Computed values

RPBE-D3//r2SCAN+rVV10 predicts that SiMe3Cl adsorbed on hydroxylated bixbyite Y2O3(111), with 3.1 bridging OH per nm² (non-dissociative adsorption, θ = 0.52 nm⁻²) (remark: not checked against measurements; at best metastable, as a reacted form is lower in r2SCAN+rVV10) has an Ead (negative values indicate attraction to the surface) of -0.69 eV.

r2SCAN+rVV10 predicts that the removal of one surface atom as H2O(g) on hydroxylated rutile SnO2(110), with 4.7 terminal OH and 4.7 bridging OH per nm², after adsorbing 6.2 HF per nm² (lateral cell area of 1.29 nm²) (remark: not checked against measurements; an upper bound; sensitive to the slab's thickness) has a removal energy at the easiest site found, with any ligands taken from the surface of 0.86 eV.